gallium phosphide, vanadium on the Ga site, neutral, 2 unpaired electrons
functional: HSE06 hybrid DFT
remark: from a small supercell, whose images affect the defect strongly
shortest V–P distance around V (×4): 2.38 angstrom
longitudinal force constant Φ$_{L}$(V–P) for the 4 P atoms nearest to V: 7.8 eV/Å²